Simulation summary

According to DFT-HSE06, AgAu$_{5}$Cu (space group #44) has a formation energy of 0.0 eV/atom.